Calculated properties

We ran r2SCAN on Be3AlN3 in P63/mmc and found that its energy of formation is -1.26 eV/atom.